Calculated properties

We ran GGA-PBE on MgZnO2 in Pmn21 (+1.6% biaxial strain in the (001) plane, other dimensions held) and found that its min. optical phonon freq. at Γ (imag. as negative) is 113.8 cm⁻¹, its one-third of the trace of the high-frequency dielectric tensor is 3.775 and its n_avg (long-wavelength limit, mean over directions) is 1.943.

When t-zirconium oxide is calculated with PET-OMat-S (machine-learned potential), the min. optical phonon freq. at Γ (imag. as negative) is 92.20 cm⁻¹.

When rhombohedral Ca2F3Cl in #160 is calculated with SevenNet-0 (machine-learned potential), the min. optical phonon freq. at Γ (imag. as negative) is 93.55 cm⁻¹.

We ran GFN1-xTB (tight binding) on cubic aluminium phosphide (+2.25% shear deformation between [110] and [001]) and found that its min. optical phonon freq. at Γ (imag. as negative) is 362.5 cm⁻¹.

We ran PET-OMat-S (machine-learned potential) on hexagonal NaYNi4Si2 in #187 and found that its min. optical phonon freq. at Γ (imag. as negative) is 56.87 cm⁻¹.

When Al4Bi2AsSb in P-42m is calculated with GGA-PBEsol, the min. optical phonon freq. at Γ (imag. as negative) is 42.40 cm⁻¹.

We ran GGA-PBEsol on Ba2TiMnO6 in Fm-3m (remark: not the ground state) and found that its min. optical phonon freq. at Γ (imag. as negative) is -90.90 cm⁻¹.

When zinc-blende SiGe ((001) biaxial strain, ε = -1%) is calculated with LDA, the min. optical phonon freq. at Γ (imag. as negative) is 416.1 cm⁻¹.

We ran r²SCAN on CuCrS2 in R3m (+3% biaxial strain in the (0001) plane) and found that its min. optical phonon freq. at Γ (imag. as negative) is 67.01 cm⁻¹.

We ran SevenNet-l3i5 (machine-learned potential) on monoclinic Zr2Cr2WRe in #12 and found that its min. optical phonon freq. at Γ (imag. as negative) is 69.14 cm⁻¹.

We ran GGA-PBEsol on YSc2N3 in P-3m1 (-1% uniaxial strain along [0001]) and found that its min. optical phonon freq. at Γ (imag. as negative) is 157.6 cm⁻¹.

We ran r2SCAN+D4+SOC on a sheet of indium monoselenide (InSe) and found that its min. optical phonon freq. at Γ (imag. as negative) is 38.25 cm⁻¹.

When GaBAsSb in R3m is calculated with LDA, the min. optical phonon freq. at Γ (imag. as negative) is 33.01 cm⁻¹.

We ran optB88-vdW on YAl2Si2 in P-3m1 and found that its min. optical phonon freq. at Γ (imag. as negative) is 146.2 cm⁻¹.

We ran GGA-PBE on HfSnO4 in I41md and found that its min. optical phonon freq. at Γ (imag. as negative) is 71.70 cm⁻¹.

We ran GGA-PBEsol on trigonal Si2CGe in #156 (-3.6% [0001] uniaxial strain) and found that its min. optical phonon freq. at Γ (imag. as negative) is 79.57 cm⁻¹.